## amorphous InGaZnO4, O atom (bonded to 2 In and 2 Zn; 2.70 Å from the defect) at an O vacancy (charge +2; the missing O was bonded to 2 In and 1 Zn; nearest metals Zn at 2.0 Å, In at 2.1 Å, In at 2.3 Å, Zn at 2.7 Å and Zn at 3.1 Å)
LAK on r2SCAN geometries results
remark: such values missed their lab check; a learned potential made the glass
electric quadrupole coupling constant C_Q of the O-17 nucleus: -2.62 MHz

## amorphous Ga-Zn-O with Ga:Zn = 5:1, O atom (bonded to 3 Ga at 1.85 to 1.96 Å), defect-free, melt-quenched sample 2
r2SCAN with semicore states results
remark: such values missed their lab check; a learned potential made the glass
electric quadrupole coupling constant C_Q of the O-17 nucleus: 5.67 MHz

## amorphous multicomponent oxide with In, Ga and Zn cations in a mole ratio of 1:3:2, O atom (bonded to 1 In, 1 Ga and 2 Zn at 1.86 to 2.22 Å), defect-free, melt-quenched sample 7
HSE06 on r2SCAN geometries results
remark: such values missed their lab check; a learned potential made the glass
electric quadrupole coupling constant C_Q of the O-17 nucleus: -3.48 MHz

## amorphous In-Zn-O with In:Zn = 1:1, O atom (bonded to 4 In; 2.52 Å from the defect) at an O vacancy (charge +2; the missing O was bonded to 4 In; nearest metals In at 2.3 Å, In at 2.3 Å, In at 2.3 Å, In at 2.5 Å and In at 3.3 Å)
HSE06 on r2SCAN geometries results
remark: such values missed their lab check; a learned potential made the glass; the structure isn't a minimum in HSE06; includes a lasting rearrangement of the glass
electric quadrupole coupling constant C_Q of the O-17 nucleus: 2.30 MHz

## amorphous multicomponent oxide with In, Ga and Zn cations in a mole ratio of 2:1:3, O atom (bonded to 2 In and 1 Ga; 2.49 Å from the defect) at an O vacancy (charge +2; the missing O was bonded to 1 In, 1 Ga and 2 Zn; nearest metals Zn at 1.8 Å, In at 2.1 Å, Zn at 2.5 Å, Ga at 2.7 Å and Zn at 3.1 Å)
r2SCAN results
remark: such values missed their lab check; a learned potential made the glass; includes a lasting rearrangement of the glass
electric quadrupole coupling constant C_Q of the O-17 nucleus: 6.17 MHz
asymmetry parameter of the nuclear quadrupole interaction: 0.32

## amorphous In2O3, O atom (bonded to 4 In at 2.13 to 2.50 Å) (the lower in coupling of 2 such), defect-free, melt-quenched sample 1
r2SCAN results
remark: such values missed their lab check; a learned potential made the glass
electric quadrupole coupling constant C_Q of the O-17 nucleus: 1.32 MHz
asymmetry parameter of the nuclear quadrupole interaction: 0.57

## amorphous multicomponent oxide with In, Ga and Zn cations in a mole ratio of 1:1:2, O atom (bonded to 1 In, 1 Ga and 1 Zn; 2.99 Å from the defect) at interstitial H (charge +1; as a hydroxyl; nearest metals Zn at 2.5 Å, Zn at 2.6 Å, Zn at 2.6 Å, Zn at 2.9 Å and Zn at 3.0 Å)
r2SCAN results
remark: such values missed their lab check; a learned potential made the glass; includes a lasting rearrangement of the glass
electric quadrupole coupling constant C_Q of the O-17 nucleus: 5.20 MHz
asymmetry parameter of the nuclear quadrupole interaction: 0.68

## amorphous multicomponent oxide with In, Ga and Zn cations in a mole ratio of 2:1:1, O atom (of a hydroxyl; neighbours In at 2.10 Å (which has 5 O), In at 2.17 Å (5 O), In at 2.27 Å (6 O); H at 0.997 Å; 1.0 Å from the defect) at interstitial H (charge +1; as a hydroxyl; nearest metals In at 2.4 Å, In at 2.5 Å, Ga at 2.6 Å, In at 2.8 Å and In at 3.0 Å)
LAK on r2SCAN geometries results
remark: such values missed their lab check; a learned potential made the glass
electric quadrupole coupling constant C_Q of the O-17 nucleus: -5.30 MHz
asymmetry parameter of the nuclear quadrupole interaction: 0.68

## amorphous multicomponent oxide with In, Ga and Zn cations in a mole ratio of 4:2:3, O atom (bonded to 1 Ga and 2 Zn; 3.33 Å from the defect) at an O vacancy holding two H (charge 0; as two H on metals; the missing O was bonded to 3 In; nearest metals In at 1.9 Å, In at 2.2 Å, In at 2.3 Å, Zn at 2.9 Å and Zn at 3.2 Å)
r2SCAN results
remark: such values missed their lab check; a learned potential made the glass; the sign means little, as η is near 1
electric quadrupole coupling constant C_Q of the O-17 nucleus: 4.09 MHz
asymmetry parameter of the nuclear quadrupole interaction: 0.91

## amorphous In-Ga-Zn oxide (In:Ga:Zn = 1:1:4), O atom (bonded to 1 Ga and 3 Zn at 1.92 to 2.04 Å), defect-free, quenched sample 3
LAK on r2SCAN geometries results
remark: such values missed their lab check; a learned potential made the glass
electric quadrupole coupling constant C_Q of the O-17 nucleus: -2.63 MHz

## amorphous In-Ga-Zn oxide (In:Ga:Zn = 2:1:2), O atom (bonded to 2 In, 1 Ga and 1 Zn; 2.67 Å from the defect) at an O vacancy holding one H (charge -1; as H on metal; the missing O was bonded to 2 Ga and 1 Zn; nearest metals Zn at 1.7 Å, Ga at 1.8 Å, Ga at 2.6 Å, Zn at 2.9 Å and In at 3.2 Å)
LAK on r2SCAN geometries results
remark: such values missed their lab check; a learned potential made the glass; it may ionize in a larger cell; metals trap two of the electrons, and in HSE06 such forms are almost never as stable as charge +1; includes a lasting rearrangement of the glass
electric quadrupole coupling constant C_Q of the O-17 nucleus: 2.45 MHz

## amorphous multicomponent oxide with In, Ga and Zn cations in a mole ratio of 5:1:3, O atom (bonded to 3 In and 1 Zn at 1.93 to 2.26 Å), defect-free, melt-quenched sample 4
LAK on r2SCAN geometries results
remark: such values missed their lab check; a learned potential made the glass
electric quadrupole coupling constant C_Q of the O-17 nucleus: 2.36 MHz

## amorphous multicomponent oxide with In, Ga and Zn cations in a mole ratio of 3:1:1, O atom (bonded to 3 In; 3.24 Å from the defect) at interstitial H (charge +1; as a hydroxyl; nearest metals Ga at 2.6 Å, In at 2.6 Å, In at 2.6 Å, In at 3.0 Å and Zn at 3.2 Å)
HSE06 on r2SCAN geometries results
remark: such values missed their lab check; a learned potential made the glass
electric quadrupole coupling constant C_Q of the O-17 nucleus: 5.18 MHz

## amorphous In-Ga oxide (In:Ga = 3:1), O atom (bonded to 2 In and 1 Ga at 1.82 to 2.15 Å), defect-free, quenched sample 1
r2SCAN results
remark: such values missed their lab check; a learned potential made the glass; the sign means little, as η is near 1
electric quadrupole coupling constant C_Q of the O-17 nucleus: -4.32 MHz
asymmetry parameter of the nuclear quadrupole interaction: 0.98

## amorphous In-Ga-O with In:Ga = 1:5, O atom (bonded to 1 In and 2 Ga; 2.56 Å from the defect) at an O vacancy holding one H (charge +1; as H on metal; the missing O was bonded to 1 In and 3 Ga; nearest metals Ga at 2.0 Å, In at 2.3 Å, Ga at 2.4 Å, Ga at 2.9 Å and In at 3.6 Å)
HSE06 on r2SCAN geometries results
remark: such values missed their lab check; a learned potential made the glass
electric quadrupole coupling constant C_Q of the O-17 nucleus: 5.49 MHz

## amorphous multicomponent oxide with In, Ga and Zn cations in a mole ratio of 1:2:1, O atom (bonded to 1 Ga and 2 Zn; 3.21 Å from the defect) at an O vacancy holding two H (charge +2; as one H on metal and a hydroxyl; the missing O was bonded to 1 In, 2 Ga and 1 Zn; nearest metals Zn at 1.8 Å, In at 2.0 Å, Ga at 2.4 Å, Ga at 2.8 Å and Ga at 3.2 Å)
HSE06 on r2SCAN geometries results
remark: such values missed their lab check; a learned potential made the glass; includes a lasting rearrangement of the glass
electric quadrupole coupling constant C_Q of the O-17 nucleus: 5.10 MHz

## amorphous In-Ga-Zn oxide (In:Ga:Zn = 3:1:2), O atom (bonded to 4 In; 2.10 Å from the defect) at an O vacancy (charge +2; the missing O was bonded to 3 In and 1 Zn; nearest metals Zn at 1.9 Å, In at 1.9 Å, In at 2.6 Å, In at 2.9 Å and In at 3.0 Å)
r2SCAN results
remark: such values missed their lab check; a learned potential made the glass
electric quadrupole coupling constant C_Q of the O-17 nucleus: 3.02 MHz
asymmetry parameter of the nuclear quadrupole interaction: 0.75

## amorphous Ga-Zn-O with Ga:Zn = 1:2, O atom (bonded to 4 Zn; 3.35 Å from the defect) at an O vacancy holding one H (charge +1; as H on metal; the missing O was bonded to 1 Ga and 3 Zn; nearest metals Ga at 1.8 Å, Zn at 1.9 Å, Zn at 2.4 Å, Zn at 3.0 Å and Zn at 3.2 Å)
r2SCAN results
remark: such values missed their lab check; a learned potential made the glass
electric quadrupole coupling constant C_Q of the O-17 nucleus: 3.48 MHz
asymmetry parameter of the nuclear quadrupole interaction: 0.49

## amorphous In-Zn oxide (In:Zn = 1:5), O atom (bonded to 2 In and 2 Zn; 3.01 Å from the defect) at an O vacancy holding two H (charge 0; as two H on metals; the missing O was bonded to 3 In; nearest metals In at 2.0 Å, In at 2.3 Å, In at 2.8 Å, Zn at 3.5 Å and Zn at 3.6 Å)
HSE06 on r2SCAN geometries results
remark: such values missed their lab check; a learned potential made the glass
electric quadrupole coupling constant C_Q of the O-17 nucleus: -0.99 MHz

## amorphous In-Zn-O with In:Zn = 1:2, O atom (neighbours In at 2.09 Å (which has 5 O), In at 2.10 Å (6 O), Zn at 2.15 Å (5 O), Zn at 2.15 Å (4 O); 2.5 Å from the defect) at interstitial H (charge -1; as H on metal; nearest metals Zn at 1.7 Å, Zn at 1.7 Å, Zn at 1.8 Å, Zn at 2.8 Å and In at 3.2 Å)
LAK on r2SCAN geometries results
remark: such values missed their lab check; a learned potential made the glass; it may ionize in a larger cell; usually not the lowest form at this charge
electric quadrupole coupling constant C_Q of the O-17 nucleus: -3.39 MHz
asymmetry parameter of the nuclear quadrupole interaction: 0.25

## amorphous In-Zn oxide (In:Zn = 5:1), O atom (bonded to 4 In at 2.09 to 2.39 Å), defect-free, quenched sample 2
LAK on r2SCAN geometries results
remark: such values missed their lab check; a learned potential made the glass
electric quadrupole coupling constant C_Q of the O-17 nucleus: -0.89 MHz

## amorphous multicomponent oxide with In, Ga and Zn cations in a mole ratio of 2:3:1, O atom (bonded to 2 In and 2 Ga; 4.00 Å from the defect) at interstitial H (charge -1; as a hydroxyl; nearest metals Ga at 2.3 Å, Ga at 2.4 Å, Ga at 2.5 Å, In at 2.5 Å and In at 2.8 Å)
HSE06 on r2SCAN geometries results
remark: such values missed their lab check; a learned potential made the glass; it may ionize in a larger cell; metals trap two of the electrons, and in HSE06 such forms are almost never as stable as charge +1
electric quadrupole coupling constant C_Q of the O-17 nucleus: -2.35 MHz

## amorphous multicomponent oxide with In, Ga and Zn cations in a mole ratio of 4:1:1, O atom (bonded to 4 In; 2.74 Å from the defect) at an O vacancy holding one H (charge -1; as H on metal; the missing O was bonded to 4 In; nearest metals In at 1.8 Å, In at 2.0 Å, In at 2.6 Å, In at 2.8 Å and In at 3.4 Å)
HSE06 on r2SCAN geometries results
remark: such values missed their lab check; a learned potential made the glass; it may ionize in a larger cell; metals trap two of the electrons, and in HSE06 such forms are almost never as stable as charge +1
electric quadrupole coupling constant C_Q of the O-17 nucleus: -3.65 MHz

## amorphous multicomponent oxide with In, Ga and Zn cations in a mole ratio of 10:1:1, O atom (bonded to 4 In at 2.10 to 2.45 Å), defect-free, melt-quenched sample 4
HSE06 on r2SCAN geometries results
remark: such values missed their lab check; a learned potential made the glass
electric quadrupole coupling constant C_Q of the O-17 nucleus: 2.66 MHz